Computed values

3-atom Bi cluster on Si(100)-(2×1):H with one H on each dimer atom, lowest total energy among the structures sampled, no cluster-surface reaction by rev-vdW-DF2 (remark: the same calculation in r2SCAN+rVV10 missed its lab check; rests on an intact structure that is metastable against reacting with the surface) => binding energy per atom against isolated adatoms (positive if bound) 1.60 eV, energy to detach one atom as an isolated adatom 2.14 eV, binding energy per atom against free atoms (positive if bound) 1.90 eV
gaseous CF3CH=CF2⁻, doublet, anion of: 1,1,3,3,3-pentafluoropropene by ωB97X-D3(BJ) => shortest C-F bond length 1.373 Å, longest C-F bond length 1.406 Å, shortest C-C bond length 1.425 Å, longest C-C bond length 1.448 Å, C-H bond length 1.084 Å
Ru adatoms on a Ru(10$\bar{1}$1) slab, lateral cell area: 0.93 nm² by rev-vdW-DF2 => work function (1.1 per nm²) 4.82 eV, mean Bader charge per adsorbate (1.1 per nm²) -0.06 e, work function (15.1 per nm²) 5.19 eV, mean Bader charge per adsorbate (15.1 per nm²) -0.04 e
Cu$_{2}$O(100) surface bearing 5.6 bridging OH groups per nm², representing the native oxide of copper, tricarbonyl(trimethylenemethane)ruthenium adsorbed on a full inhibitor layer of acetylacetone (enol) (bound by Hacac + OH* → C5H7O2* + H2O; 2.8 per nm²), less one molecule per cell,, 1.43 nm² slab cell, gas phase at 10 Pa by transition-state theory on r2SCAN+rVV10 (remark: not checked against measurements; with estimated vibrations) => log10 of the equilibrium fractional coverage by the intact molecule, ignoring reactions (250 °C) -8.3
gaseous Ru(CO)3(thf), name: tricarbonyl(tetrahydrofuran)ruthenium by binary-encounter-Bethe (BEB) theory on Hartree-Fock orbitals with an ωB97M-V threshold (remark: not checked against measurements; Hartree-Fock's electronic state may differ from DFT's) => electron-impact ionization rate coefficient (Maxwellian electrons, kT = 2 eV) 9.6e-16 m³/s, electron-impact ionization rate coefficient (Maxwellian electrons, kT = 3 eV) 5.6e-15 m³/s, electron-impact ionization rate coefficient (Maxwellian electrons, kT = 5 eV) 3e-14 m³/s, electron-impact ionization rate coefficient (Maxwellian electrons, kT = 10 eV) 1.5e-13 m³/s
fcc Rh Σ5 (210)[001] symmetric tilt grain boundary with F segregant, at interstitial sites, 1.24 atoms nm⁻² of solute by PBEsol + Landauer transport (remark: the same calculation in r2SCAN missed its lab check on pure metals' clean boundaries; may not be converged) => specific resistance added to the clean boundary's 0.033 fΩ m², specific resistance 0.351 fΩ m², mean electron reflection probability 45.1 %, Landauer conductance per area 1.286 ×10¹⁵ S/m²
β-silicon nitride, Al atom occupying a Si lattice site, charge-state-specific ground-state geometry by DD-r2SCAN (remark: not checked against measurements) => transition level above valence band (0/-1) 1.14 eV, pressure coefficient of the transition level's height above the valence band (0/-1) -2 meV/GPa, pressure coefficient of the transition level's depth below the conduction band (0/-1) 16 meV/GPa
CF2 adsorbed on amorphous InGaZnO4 with 6.9 OH per nm², coverage 0.86 per nm², intact by HSE06-D3//r2SCAN+rVV10 (remark: not checked against measurements; one small patch, and a learned potential made the glass; the surface is metastable, as it has a lower form; a bond of the surface opens) => adsorption energy (negative if bound) -2.45 eV
anatase TiO$_{2}$ co-doped with 1 Mg on Ti and 2 F on O sites per 8 formula units, lowest-energy config. found, stress = 0, SG Cm by r2SCAN+rVV10 (remark: not checked against measurements) => shortest lattice constant 3.769 Å, middle lattice constant 3.841 Å, longest lattice constant 9.507 Å, volume per formula unit 34.40 Å³, largest displacement from an ideal site 0.16 Å
gas-phase dissociative ionization e⁻ + IrMeF3 → IrMeF2 + F⁺ + 2 e⁻ by ωB97M-V//ωB97X-D3(BJ) (remark: not checked against measurements; a ground state's spin is unsure) => thermochemical threshold energy at 0 K 20.16 eV
Co(CO)$_{3}$(ads) → Co(CO)$_{2}$(ads) + CO(ads) on mixed-terminated (Co/Si) CoSi$_{2}$(110) by harmonic transition-state theory on optB88-vdW//rev-vdW-DF2 (remark: the same calculation in rev-vdW-DF2 missed its lab check on barriers) => log10 of the forward rate constant in s⁻¹ (200 °C) 10.1, log10 of the forward rate constant in s⁻¹ (300 °C) 10.6, log10 of the forward rate constant in s⁻¹ (400 °C) 10.9, log10 of the backward rate constant in s⁻¹ (300 °C, per site at unit coverages) 7.0
adsorbed Al(C$_{2}$H$_{5}$)$_{3}$Cl + adsorbed Cu → adsorbed Al(C$_{2}$H$_{5}$)$_{2}$Cl + adsorbed Cu(C$_{2}$H$_{5}$) on Al-terminated θ-CuAl$_{2}$(001) by harmonic transition-state theory on rev-vdW-DF2 (remark: this method missed its lab check on barriers; the surface itself rearranges; the path may rise further; only an estimate, as no saddle converged) => log10 of the forward rate constant in s⁻¹ (200 °C, per site at unit coverages) 8.3, log10 of the forward rate constant in s⁻¹ (300 °C, per site at unit coverages) 9.1, log10 of the forward rate constant in s⁻¹ (400 °C, per site at unit coverages) 9.6
overlayer of H atoms on C49-TiSi$_{2}$(021) (Si termination, a < c < b), lateral cell area: 1.36 nm² by optB88-vdW//rev-vdW-DF2 (remark: not checked against measurements) => mean formation energy per adsorbate (18.4 per nm², against H2(g)) -0.15 eV
HCN on the Si-terminated (110) surface of Mo$_{3}$Si by optB88-vdW//rev-vdW-DF2 (remark: the same calculation in rev-vdW-DF2 missed its lab check) => adsorption energy (negative if bound) -1.44 eV, formation energy (against CH4(g), NH3(g) and H2(g)) 1.66 eV
H$_{2}$* → 2 H* on Si-terminated PtSi(011) (b < a < c setting) by rev-vdW-DF2 => H-H distance in the transition state (breaking bond) 0.98 Å, magnitude of the transition state's imaginary frequency (rigid slab) 876 cm-1, net Bader charge on the adsorbate in the transition state -0.27 e, zero-point correction to the forward barrier -0.02 eV
gas-phase dissociative electron attachment e⁻ + Nb(NtBu)H → Nb(NtBu)⁻ + H by CCSD(T)//ωB97X-D3(BJ) (remark: not checked against measurements; some of this molecule's thresholds have a large triples correction; spin-contaminated) => thermochemical threshold energy at 0 K 1.79 eV
zinc telluride (ZnTe) in F$\bar{4}$3m, N substituting for Te at an intrinsic stacking fault (ISF) on (111), in the q = -1 charge state by r²SCAN => Bader charge of N (on the site nearest the fault plane) -1.46 e, distance from N to its nearest atom (on the site nearest the fault plane) 1.984 Å, Bader charge of N (far from the fault) -1.45 e, distance from N to its nearest atom (far from the fault) 1.983 Å
the second transition state in the aqueous cleavage of the Si-O bond of Si(OH)3-OSi(OH)3 (a cluster model of SiO2) by acid hydrolysis with H3O⁺, no further explicit waters, etchant at 1 mol/L, associative path; at this point: Si-O breaks by ωB97M-V/SMD//B3LYP-D4 => Si-O Wiberg bond order (bond to the leaving group) 0.20, intrinsic atomic orbital charge on the central Si 1.94 e, intrinsic atomic orbital charge on the leaving O -0.85 e
polar orthorhombic (Pca21) HfO2 with Fe on 18.8% of the cation sites and compensating vacancies on 4.69% of the O sites, stress-free, one quasi-random Hf26Fe6O61 cell, single domain, axis 1 the long one and 3 along the polarization as counted from fluorite by r²SCAN (remark: not checked against measurements) => piezoelectric constant d33 -2.5 pm/V, piezoelectric constant d31 -6.1 pm/V, piezoelectric constant d32 -1.9 pm/V, piezoelectric constant d15 -4.0 pm/V, piezoelectric constant d24 7.4 pm/V, piezoelectric constant d33,f of a clamped film (along c) -4.19 pm/V
HfF$_{4}$ surface with (100) orientation, reaction HfCl3* + F* + SiCl4(g) → HfCl4* + SiFCl3(g) at a top Hf atom (originally bonded to 6 F), A = 1.52 nm² per surface cell by HSE06-D3(BJ)//r2SCAN+rVV10 (remark: not checked against measurements; a state may be metastable) => reaction energy of the ligand's uptake 0.26 eV
an intermediate of the gas-phase oxidative addition CoCp(CO) + Si2H6 → Co(SiH3)2Cp(CO), triplet, with both the old and the new bonds by ωB97X-D3(BJ) => entropy at 298 K and 1 bar relative to the separated reactants -158.9 J/(mol K), Co-H distance (additional bond between the two reactants) 1.90 Å, Co-H Mayer bond order (additional bond between the two reactants) 0.18, total Hirshfeld charge on the first reactant's atoms -0.07 e, net spin population on the first reactant's atoms 1.93
CoHf$_{2}$P in P2$_{1}$/m, r²SCAN geometry, b < a < c setting by HSE06 + Boltzmann transport with a constant mean free path (remark: the same calculation in r2SCAN missed its lab check) => ordinary weak-field Hall coefficient at 295 K (negative if electron-like) (averaged over directions) 0.471 ×10⁻¹⁰ m³/C
Al$_{2}$O$_{3}$/SiO$_{2}$ gate stack on Si(001), O atom (bonded to 1 Si at 1.60 Å and 1 Al at 1.72 Å with an angle of 161°; 2.2 Å into the amorphous SiO2 from the SiO2/Al2O3 interface nearest the channel's upper face) in a stack by HSE06 (remark: one small model of the interface) => intrinsic-atomic-orbital (IAO) charge of O (ground state) -0.94 e
SiC in P63mc, 4H polytype, in tension along [2-1-10], other stresses relaxed by r²SCAN (remark: on a k-mesh that may miss the band edges) => computed band gap (at 12.5% tensile strain) 0.72 eV, computed band gap (at 15% tensile strain) 0.42 eV, computed band gap (at 17.5% tensile strain) 0.16 eV, computed band gap (at 20% tensile strain) 0.00 eV, computed band gap (at 22.5% tensile strain) 0.00 eV, computed band gap (at 25% tensile strain) 0.00 eV
gaseous RuF2(CO)2⁺, cation of: dicarbonyldifluororuthenium by ωB97M-V//ωB97X-D3(BJ) => ground-state spin multiplicity 4
CF$_{3}$CF$_{2}$C(O)C(CF$_{3}$)$_{2}$⁺ (rearranged) + F + 2e⁻ channel in the electron ionization of gas-phase C$_{6}$F$_{12}$O, parent molecule: perfluoro(2-methyl-3-pentanone) by r2SCAN-D4//ωB97X-D3(BJ) => thermochemical threshold energy at 0 K 12.41 eV
amorphous oxide with a metal composition of In:Ga:Zn = 1:3:2, Zn atom (bonded to 4 O at 1.94 to 2.11 Å), defect-free, melt-quenched sample 2 by HSE06 on r2SCAN geometries (remark: such values missed their lab check; a learned potential made the glass) => quadrupole coupling C_Q of ⁶⁷Zn 21.9 MHz
gallium nitride (GaN) in P6$_{3}$mc, I$_{1}$ stacking fault on (0001), 2% in-plane biaxial tension (strain), periodic images 49 Å apart by TASK on r2SCAN geometries (remark: not checked against measurements) => computed band gap narrowing 0.030 eV, valence band edge relative to the perfect crystal's 0.006 eV, conduction band edge relative to the perfect crystal's -0.024 eV
Σ83 (119)/[1$\bar{1}$0] symmetrical tilt grain boundary of face-centered cubic Ir by r²SCAN (remark: not checked against measurements) => work of separation 4.68 J/m²
W-O bond breaking by H$_{2}$PO$_{4}$⁻(aq) in WO$_{3}$ modeled as a WO$_{2}$(OH)-OWO$_{2}$OH cluster, 3 extra explicit H2O, [etchant] = 1 M, incoming ligand coordinates to the metal first by ωB97M-V/SMD//B3LYP-D4 (remark: this method missed its lab check; includes the metal's uptake of water; the metal may hold too few waters; forms with a further bridge, which can be much lower, were left out) => Gibbs energy of the reactant complex relative to the separated reactants (25 °C) -26.3 kJ/mol, Gibbs energy of the intermediate relative to the separated reactants (with the bond whole and a new group other than water on the metal, 25 °C) -70.5 kJ/mol, Gibbs energy of the second transition state relative to the separated reactants (W-O breaks, 25 °C) -28.1 kJ/mol, Gibbs energy of the product complex relative to the separated reactants (25 °C) -33.4 kJ/mol
a-HfSiO$_{4}$, one N2 molecule, lowest-energy interstitial site of one cell, centre 3.1 Å from the nearest pristine host atom, shortest contact with the host N···Hf 2.71 Å by PBE0-D3(BJ) on r2SCAN+rVV10 geometries (remark: not checked against measurements; a learned potential made the glass; bonds of the glass change) => solution energy (from the free gas, negative if bound) -0.37 eV
carbon (C) in Fd$\bar{3}$m, Ti interstitial by r²SCAN (remark: the spin is unsure; a lower state may be missing) => local moment on the Ti atom (charge -1, in its PAW sphere) 0.27 μB